{"formula": "Ge3Te4", "sg": "R-3m", "xc": "r²SCAN+SOC", "remark": "doubtful: it includes the strain energy of another functional's geometry", "E_f [eV per atom]": 0.0}
{"formula": "CaZnSi2N4", "sg": "I-4", "xc": "PBEsol", "E_f [eV per atom]": -1.1}
{"formula": "Al₂Ni₃Co", "sg": "P2/m", "xc": "MACE-MPA-0 (machine-learned potential)", "E_f [eV per atom]": -0.4}
{"formula": "CdCaBaSe₃", "sg": "Cmcm", "xc": "LDA", "remark": "doubtful: it includes the strain energy of another functional's geometry", "E_f [eV per atom]": -1.5}
{"formula": "LaBaSi₂Ge₂", "sg": "P-3m1", "xc": "PBEsol", "E_f [eV per atom]": -0.6}
{"formula": "PdAgCo₈", "sg": "C2/m", "xc": "MACE-MPA-0 (machine-learned potential)", "E_f [eV per atom]": 0.1}
{"formula": "TeAsCl", "sg": "P3m1", "xc": "PET-MAD-S 1.6+D3(BJ) (machine-learned potential)", "E_f [eV per atom]": -0.4}
{"formula": "H₂AlI₅", "sg": "P1", "xc": "rVV10", "E_f [eV per atom]": -0.6}
{"formula": "In₂SeI₄", "sg": "I4/mmm", "xc": "PET-OMat-S (machine-learned potential)", "E_f [eV per atom]": -0.4}
{"formula": "CuNi2Co3", "sg": "P4/mmm", "xc": "r²SCAN", "E_f [eV per atom]": 0.0}
{"formula": "K2SiF2Cl4", "sg": "C2/m", "xc": "r²SCAN", "E_f [eV per atom]": -2.3}
{"formula": "NbIn₆SbTe₄", "sg": "C2/m", "xc": "OFR2", "remark": "doubtful: it includes the strain energy of another functional's geometry", "E_f [eV per atom]": 0.0}
{"formula": "AlPtNiMn", "sg": "F-43m", "xc": "RPA@PBEsol", "remark": "doubtful: it includes the strain energy of another functional's geometry", "E_f [eV per atom]": -0.6}
{"formula": "Ru₂TaZr", "sg": "P4/mmm", "xc": "optB88-vdW", "E_f [eV per atom]": -0.5}
{"formula": "YRbSeTe", "sg": "R3m", "xc": "MS2", "remark": "doubtful: it includes the strain energy of another functional's geometry", "E_f [eV per atom]": -1.7}
{"formula": "Sn₂CoI₆", "sg": "C2/m", "xc": "r²SCAN+rVV10", "E_f [eV per atom]": -0.7}
{"formula": "CuZnBa₄O₆", "sg": "C2/m", "xc": "HSE06", "E_f [eV per atom]": -2.1}
{"formula": "Cs2SrCdBi2", "sg": "P-4m2", "xc": "SevenNet-l3i5 (machine-learned potential)", "E_f [eV per atom]": -0.6}
{"formula": "Ga₂In₂N₃Sb", "sg": "Pm", "xc": "PET-OMat-S (machine-learned potential)", "E_f [eV per atom]": 0.0}
{"formula": "ZnBaOSe", "sg": "P6₃mc", "xc": "SCAN+rVV10", "E_f [eV per atom]": -2.0}
{"formula": "BeNaN", "sg": "P6₃/mmc", "xc": "r²SCAN", "E_f [eV per atom]": -0.7}
{"formula": "In₂Sc₂S", "sg": "R-3m", "xc": "r²SCAN+SOC", "E_f [eV per atom]": -1.0}
{"formula": "SnHfS₂Te₂", "sg": "P3m1", "xc": "RPA@r²SCAN", "E_f [eV per atom]": -0.8}
{"formula": "CuPt₂As", "sg": "Fm-3m", "xc": "vdW-DF", "remark": "doubtful: it includes the strain energy of another functional's geometry", "E_f [eV per atom]": 0.1}
{"formula": "Bi₂MgO₆", "sg": "C2/m", "xc": "rMS-RPBEl", "E_f [eV per atom]": -0.9}
{"formula": "Ga₂AgAu₂La", "sg": "P-3m1", "xc": "r²SCAN", "E_f [eV per atom]": -0.6}
{"formula": "AgAlSeTe", "sg": "Cc", "xc": "PET-OMAD-S (machine-learned potential)", "E_f [eV per atom]": -0.4}
{"formula": "Mo₂W₅Ta", "sg": "I4/mmm", "xc": "HSE06", "E_f [eV per atom]": -0.1}
{"formula": "BiCuLa₂S₅", "sg": "Ima2", "xc": "r²SCAN", "E_f [eV per atom]": -1.6}
{"formula": "Ni₄W", "sg": "I4/mmm", "xc": "MACE-MPA-0 (machine-learned potential)", "E_f [eV per atom]": 0.1}
{"formula": "WTi₂", "sg": "Cmcm", "xc": "OFR2", "E_f [eV per atom]": 0.1}
{"formula": "GaNiPd", "sg": "P4/nmm", "xc": "BEEF-vdW", "E_f [eV per atom]": -0.4}